When BaCdPoO [P63mc] is calculated with r2SCAN+rVV10, the cell volume per atom is 29.0 Å³ per atom.
We ran r2SCAN+rVV10 on FrZnAmSe3 [Cmcm] and found that its E$_f$ is -1.45 eV per atom.